{"compound": "BN (boron nitride)", "space_group": "Fmm2, orthorhombic", "method": "HSE06@PBE", "theoretical VBM–CBM gap [eV]": 4.6, "experiment": "BN (phase not stated): band gap 6.4 eV (300 K, indirect)"}
{"compound": "L10 iron palladium", "system": "at a pressure of 5 GPa", "method": "PBE", "net magnetic moment μ [Bohr magnetons per atom]": 1.6, "experiment": "FePd (disordered fcc, Fm-3m) at ambient pressure: saturation moment per atom 1.5 μB (298 K, atomically disordered)"}
{"compound": "Ta2RuIrO8", "space_group": "Cmmm", "method": "SevenNet-0 (machine-learned potential)", "bulk modulus [GPa]": 226}
{"compound": "Pt5Ni3", "space_group": "Cmm2, orthorhombic", "method": "MACE-MPA-0 (machine-learned potential)", "remark": "without LO-TO splitting", "highest phonon wavenumber at q = 0 (without LO–TO splitting) [cm-1]": 212}
{"compound": "SbBN2", "space_group": "P-3m1", "method": "optB88-vdW", "remark": "doubtful: it includes the strain energy of another functional's geometry", "formation energy per atom [eV per atom]": 0.4}
{"compound": "LaBiAl2O6", "space_group": "I-42m, tetragonal", "system": "ε_[001] = -1.5%, uniaxial", "method": "r2SCAN", "strain energy [meV atom⁻¹]": 2.056, "uniaxial normal stress (compression negative) [GPa]": -3.952}
{"compound": "fluorite cadmium fluoride", "space_group": "Fm-3m, cubic", "method": "PBEsol", "lowest zone-center optical phonon frequency (negative if imaginary) [cm-1]": 218.2, "average high-frequency dielectric constant": 2.901, "orientationally averaged refractive index in the long-wavelength limit": 1.703, "birefringence (ne − no)": 0.000, "experiment": "electronic permittivity 2.4 (fluorite, 80 K), refractive index 1.56 (C1 (fluorite), at 589 nm)"}
{"compound": "4H-silicon carbide", "system": "under biaxial strain of -1.6% in the (0001) plane", "method": "SevenNet-0 (machine-learned potential)", "strain energy [meV atom⁻¹]": 8.498, "direction-averaged in-plane stress σip (positive for tension) [GPa]": -8.373}
{"compound": "EuInGa2", "space_group": "I41/amd, tetragonal", "method": "PBE+U", "highest spin magnetic moment among all atomic sites [μB]": 6.750}
{"compound": "ZnGaAlO4", "space_group": "Imma, orthorhombic", "system": "under biaxial strain of +3% in the (100) plane", "method": "PBEsol", "theoretical minimum direct band gap [eV]": 2.700}
{"compound": "MoSSe", "system": "sheet, +3% biaxial strain in its plane", "method": "r2SCAN", "remark": "doubtful", "ionization potential [eV]": 5.3}
{"compound": "Al3P2As", "space_group": "P3m1", "method": "PBE+D3(BJ)", "average high-frequency dielectric constant": 8.507}
{"compound": "GeC", "space_group": "Pnnm", "method": "GFN1-xTB (tight binding)", "remark": "without LO-TO splitting", "highest phonon wavenumber at q = 0 (without LO–TO splitting) [cm-1]": 956}
{"compound": "BaAg2S2", "space_group": "P-3m1, trigonal", "system": "under biaxial strain of +3% in the (10-10) plane", "method": "PBEsol", "theoretical VBM–CBM gap [eV]": 0.6}
{"compound": "Si2GeSn", "space_group": "R3m", "method": "GFN1-xTB (tight binding)", "volume [Å^3/atom]": 25}
{"compound": "ZrTiNbN3", "space_group": "Imm2", "method": "PBE", "electronic density of states near the Fermi level (within about 0.2 eV) [states/eV per atom]": 0.414}